DFT results

amorphous SiO2 with 4.1 OH per nm², etch step (*O)SiF3 + HCl(g) → *OH + SiClF3(g) (HCl breaking the last Si-O back bond; once the site has reacted with 1 HF), at a site where one Si atom starts bonded to F at 1.56, F at 1.57, F at 1.57, O at 1.59 Å, 1.45 nm² cell
functional: RPBE//r2SCAN+rVV10
remark: r2SCAN+rVV10 missed its lab check on barriers; one patch of a glass that a learned potential made; one site of one small amorphous model; the surface is metastable, as it has a lower form
activation barrier (from the adsorbed state): 1.40 eV
transition-state energy (relative to the separated reactants): 1.41 eV
reverse barrier (from the adsorbed products): 1.13 eV

F-terminated Si(100)-(2×1) (one F per dimer atom), etch step (*Si)2(*SiF)SiF + MeOH(g) → (*Si)2(*SiF)Si(OCH3) + HF(g) (MeOH replacing F), in-plane cell area of 1.18 nm²
functional: r2SCAN+rVV10
remark: this method missed its lab check on barriers
activation barrier (from the adsorbed state): 0.86 eV
transition-state energy (relative to the separated reactants): 0.27 eV
reverse barrier (from the adsorbed products): 0.73 eV
overall barrier (largest rise from any state to a later one, desorption included): 0.86 eV